Calculated properties

## reaction of OH⁻ with GeH(GeH3)2-H (a germanium cluster model) in water that breaks the Ge–H bond, 2 further explicit waters, etchant at 1 mol/L, associative path
r2SCAN-D4/SMD//B3LYP-D4 results
remark: this method missed its lab check; rough, as its top isn't a saddle; ωB97M-V's barriers for Ge and SiGe are far above those from measured etch rates
Gibbs free energy of activation ΔG‡ at 25 °C for the greatest climb from the reactants or any previously reached minimum: 111.3 kJ/mol
log₁₀(k_TST/s⁻¹) per bond (25 °C, [etchant] = 1 M): -6.7

## stepped Ir(211) with one Ir atom at a depth of 0.7 Å replaced by Si
BEEF-vdW on rescaled rev-vdW-DF2 geometries results
remark: the same calculation in rev-vdW-DF2 missed its lab check on pure metals
E_f(Si_Ir) with respect to solid Si and Ir: -1.38 eV
energy of the impurity at this site relative to the same kind of site 4.6 Å deep (negative means more stable here): -1.14 eV

## an isolated pair of neutral Fe and Ag atoms, lowest electronic state found
scalar-relativistic r2SCAN results
gap from the lowest to the next electron configuration found with the atoms 0.9 Å apart: 0.55 eV
gap from the lowest to the next electron configuration found with the atoms 1 Å apart: 0.76 eV
gap from the lowest to the next electron configuration found with the atoms 1.1 Å apart: 0.37 eV
gap from the lowest to the next electron configuration found with the atoms 1.2 Å apart: 0.55 eV
gap from the lowest to the next electron configuration found with the atoms 1.3 Å apart: 0.90 eV
gap from the lowest to the next electron configuration found with the atoms 1.4 Å apart: 0.15 eV

## SiFI3 on the Si-terminated (021) facet of TiSi2 in the C49 structure (axis convention a < c < b)
rev-vdW-DF2 results
remark: this method missed its lab check; some starts fell apart, so it may be short-lived
E_ads (negative if bound): -0.58 eV
E_f (vs. HF(g), SiH4(g), HI(g), H2(g)): -3.74 eV

## missing O atom with F added, near the boundary of amorphous HfO2 on amorphous In3GaZn2O8, 2.0 Å into the amorphous HfO2 from interface 1
DFT (r2SCAN) results
remark: one site in one model; a lower structure may be missing; not checked against measurements
binding energy versus interstitial F 5.7 Å into amorphous HfO2, positive if bound, p-type limit with EF at the a-In3GaZn2O8 VBM: 0.35 eV
binding energy versus interstitial F 5.7 Å into amorphous HfO2, positive if bound, EF at the center of the a-In3GaZn2O8 band gap: 0.35 eV
E_bind (> 0 if bound) relative to interstitial F 5.7 Å into amorphous HfO2, EF at CBM (a-In3GaZn2O8): 0.35 eV

## the gas-phase dissociative electron attachment e⁻ + AsH2(CF3) → AsH(CF3)⁻ + H
PBE0-D3(BJ)//ωB97X-D3(BJ) results
remark: not checked against measurements
thermodynamic threshold energy at 0 K: 1.20 eV

## AlCl3 adsorbate on bixbyite Y2O3(111) bearing 3.1 bridging F per nm² from fluorination, coverage 0.52 per nm², intact
rev-vdW-DF2//r2SCAN+rVV10 results
remark: not checked against measurements; counts from the monomer, though the vapour can be largely dimers
adsorption energy E_ads (negative = exothermic): -3.18 eV

## Cu2O(100) with a bridging OH density of 5.6 nm⁻², as a model of the native oxide on Cu, reaction O-H* + MoOF4 → O-MoF4(OH)*, 1.43 nm² cell
optB88-vdW//r2SCAN+rVV10 results
remark: not checked against measurements
ΔEr for forming the adsorbed products from the non-interacting reactants, with the surface annealed: -1.31 eV

## elemental silicon-I, Y on a lattice site, charge -1, Y relaxed off the site, no free-carrier scattering, 1e20 defects/cm³
HSE06 (partly with r2SCAN force constants) + T-matrix and Boltzmann transport results
remark: the same calculation in r2SCAN missed its lab check on dopants that give free carriers; from a small supercell, whose images affect the defect strongly; rough, as an atom is too loosely held to be harmonic
mean phonon-defect scattering rate τ⁻¹ at a frequency of 1 THz: 57 ns⁻¹
mean phonon-defect scattering rate τ⁻¹ at a frequency of 1.5 THz: 9.8 ns⁻¹
mean phonon-defect scattering rate τ⁻¹ at a frequency of 2 THz: 16 ns⁻¹
mean phonon-defect scattering rate τ⁻¹ at a frequency of 3 THz: 190 ns⁻¹
mean phonon-defect scattering rate τ⁻¹ at a frequency of 4 THz: 230 ns⁻¹
mean phonon-defect scattering rate τ⁻¹ at a frequency of 6 THz: 180 ns⁻¹

## *SiHN(C(CH3)(NCH3))(CH3) → *Me-amd + *SiH over Ru(0001), Me-amd: N,N'-dimethylacetamidinate
harmonic transition-state theory on rev-vdW-DF2 results
remark: this method missed its lab check on barriers
200 °C forward rate constant, log10(k/s⁻¹): 10.2
300 °C forward rate constant, log10(k/s⁻¹): 10.8
400 °C forward rate constant, log10(k/s⁻¹): 11.3
log10 of the site-normalized backward rate constant in s⁻¹ at unit coverages, 300 °C: 8.3

## amorphous InGaZnO4 quenched at 270 K/ps, Ga atom (bonded to 4 O; 3.98 Å from the defect) at interstitial H (charge -1; as H on metal; nearest metals Ga at 1.7 Å, Zn at 1.8 Å, Zn at 2.6 Å, In at 3.0 Å and Ga at 3.1 Å)
DFT (r2SCAN) results
remark: not checked against measurements; a learned potential made the glass; usually not the lowest form at this charge; without the cell's charged background, about 0.2 eV higher per unit of positive charge; with the core hole its sign may differ
initial-state Ga 1s binding energy relative to the average for gallium in the defect-free film: 0.04 eV
initial-state chemical shift of the Ga 1s XPS binding energy from the same atom's defect-free value: -0.09 eV

## gaseous trimethoxy(methyl)silane (SiMe(OMe)3), O atom (bonded to C and Si; one of 3 alike), isolated molecule
r2SCAN ΔSCF on r2SCAN+rVV10 geometries results
O 1s XPS binding energy on the vacuum scale with single-line experimental calibration: 537.84 eV
ΔEB(O 1s) relative to O bound to 2 H in H2O(g): -2.06 eV
initial-state contribution to the O 1s core-level shift relative to O bonded to 2 H in gas-phase H2O: -0.41 eV
O 1s final-state shift (screening part only) vs. O bonded to 2 H in H2O(g): -1.65 eV

## HI adsorbed on Si-terminated tetragonal WSi2(112)
detailed balance with unit sticking on rev-vdW-DF2 results
remark: this method missed its lab check on binding energies; some starts fell apart, so it may be short-lived
common logarithm of the desorption rate coefficient k_des in s⁻¹ at 200 °C: 11.5
common logarithm of the desorption rate coefficient k_des in s⁻¹ at 300 °C: 12.0
common logarithm of the desorption rate coefficient k_des in s⁻¹ at 400 °C: 12.3

## Cl-terminated Si(001)-(2×1), reaction SiH4(g) + Cl* → SiH3* + HCl(g) (exchange with a surface group; the two bonds swap partners) at a surface Ge atom next to Ge, 2.36 nm² cell
rev-vdW-DF2//r2SCAN+rVV10 results
remark: not checked against measurements; other bonds change too
activation barrier from the adsorbed state: 1.49 eV
transition-state energy relative to the separated reactants: 1.36 eV
reverse barrier from the adsorbed products: 1.01 eV

## hexagonal indium monoarsenide (space group P63mc), deformation-type intrinsic stacking fault (I2) on (0001)
HSE06 on r2SCAN geometries results
electron potential energy discontinuity at the fault, positive if higher on the cation-face side: -0.025 eV

## homolytic cleavage of the Rh–F bond in gaseous RhF
PBE0-D3(BJ)//ωB97X-D3(BJ) results
remark: not checked against measurements; a ground state's spin is unsure; an atom's spin-orbit lowering may be too small
bond dissociation energy D_0: 3.85 eV

## amorphous ternary oxide containing indium and gallium in a mole ratio of 3 to 1, Ga atom (bonded to 4 O; 3.54 Å from the defect) at interstitial H (charge -1; as H on metal; nearest metals Ga at 1.5 Å, Ga at 3.0 Å, In at 3.0 Å, Ga at 3.1 Å and Ga at 3.2 Å)
DFT (r2SCAN) results
remark: not checked against measurements; a learned potential made the glass; usually not the lowest form at this charge; without the cell's charged background, about 0.2 eV higher per unit of positive charge; with the core hole its sign may differ
initial-state Ga 1s binding energy relative to the average for gallium in the defect-free film: -0.01 eV
initial-state chemical shift of the Ga 1s XPS binding energy from the same atom's defect-free value: -0.03 eV

## one H2S molecule on suspended single-layer h-BN with a tetravacancy (one N plus its three neighbors) whose 6 edge atoms are substituted with O
RPBE-D3(0) on r2SCAN+rVV10 geometries results
remark: r2SCAN+rVV10 missed its lab check on the few such cases measured; partly strain, at r2SCAN+rVV10's lattice constant
ETS − E_sheet − E_gas for permeation: 2.36 eV
energy barrier Eb for crossing the membrane from the physisorption well: 2.66 eV

## fluorinated α-Al2O3(0001), with 10.2 F per nm², top Al atom (originally bonded to 3 F and 3 O) carrying 2 NMe2 (the surface has 2 F fewer), in a rebuilt form of the surface, 1.37 nm² cell
r2SCAN+rVV10 results
remark: the starting site has a lower form; the surface has many rebuilt forms, and lower ones may exist
net Bader charge on the Al atom: 2.56 e
net Bader charge of all ligands: -1.57 e
outward displacement Δz of the aluminum atom: 0.05 Å
length of the shortest bond between Al and a surface atom: 1.78 Å
number of bonds anchoring the aluminum atom to the surface that remain: 4

## Si–Si bond scission by HF2⁻ in water for the silicon model cluster SiH2(OH)–SiH2SiH3, 3 further explicit waters, etchant at 1 mol/L, associative path
PBE0-D3(BJ)/SMD//B3LYP-D4 results
remark: this method missed its lab check
free energy of the product complex with respect to the isolated reactants at 25 °C: -74.7 kJ/mol

## clean In2O3(111) surface of the bixbyite phase, reaction In* + BBr3(g) → [1 B in In's place]* + InBr3(g) at a top In atom (originally bonded to 5 O), 1.78 nm² cell
rev-vdW-DF2//r2SCAN+rVV10 results
remark: not checked against measurements
reaction energy ΔE of the surface conversion: -1.03 eV

## free-standing monolayer 1T-PtSe2 with two Se vacancies, one in each face and as close as they can be, in a periodic sheet of 46 atoms
HSE06+rVV10 on r2SCAN+rVV10 geometries results
ε_HOMO relative to E_vac: -5.77 eV
LUMO energy relative to the vacuum level: -4.76 eV

## PBr + Br⁺ + 2e⁻ channel in the electron ionization of gas-phase PBr2
r2SCAN-D4//ωB97X-D3(BJ) results
remark: not checked against measurements
thermodynamic threshold energy at 0 K: 14.59 eV

## amorphous ternary oxide containing indium and zinc in a mole ratio of 1 to 3, O atom (bonded to 2 In and 2 Zn; 2.24 Å from the defect) at an O vacancy (charge +2; the missing O was bonded to 1 In and 4 Zn; nearest metals Zn at 2.0 Å, Zn at 2.0 Å, In at 2.3 Å, Zn at 2.8 Å and Zn at 2.9 Å)
HSE06 on r2SCAN geometries results
remark: such values missed their lab check; a learned potential made the glass
¹⁷O quadrupolar coupling constant C_Q: 1.50 MHz